formula, case, theory, remark, result
dissociation of adsorbed SiH₂I₂ into adsorbed SiH₂I and I on Co/Si-terminated CoSi(100) with 20.5 preadsorbed Co atoms per nm², 1.17 nm² surface supercell, harmonic transition-state theory on rev-vdW-DF2, this method missed its lab check on clean surfaces' barriers; further bonds break past the saddle, base-10 logarithm of the reactive sticking coefficient at 300 °C 0.0
"SiHCl₃* → SiHCl₂* + Cl* on F-precovered, Si-terminated Mo₃Si(110) (14.8 F/nm²)", 1.35 nm² surface supercell, harmonic transition-state theory on rev-vdW-DF2, "this method missed its lab check on clean surfaces' barriers; the layer has a lower arrangement that the search missed; the barrier may be too high, as the path starts above the reactants' lowest state; the surface itself rearranges; counts from the reactant's rearranged layer; the top may be too high, as its layer is in a higher form than the reactant's; may include a further rebuilding of the surface; a lower path may have been missed", "log10 of the probability of reaction per impinging gas molecule at 300 °C, provided the layer does not block it -32.8"
reaction Ir(hfac)(CO)2* → Ir(CO)2* + hfac* on Ir(111) precovered with 4.3 C2H5 per nm², "1.61 nm² cell, hfac: hexafluoroacetylacetonate", harmonic transition-state theory on rev-vdW-DF2, "this method missed its lab check on clean surfaces' barriers; the barrier may be too high, as the path starts above the reactants' lowest state; any barrier to entering the layer is left out; may be too fast, as any rise to the separated fragments isn't counted", "log10 of the probability of reaction per impinging gas molecule at 300 °C, provided the layer does not block it -10.0"
the reaction CH3OH* → CH2OH* + H* on Ru(10-15) precovered with 5.9 C2H5 per nm², 1.35 nm² cell, harmonic transition-state theory on RPBE//rev-vdW-DF2, "the layer has a lower arrangement that the search missed; the barrier may be too high, as the path starts above the reactants' lowest state; the layer rearranges into a higher form than its reference, and a lower one may exist; the search may have missed a lower arrangement of the layer", "log10 of the probability of reaction per impinging gas molecule at 300 °C, provided the layer does not block it -22.6"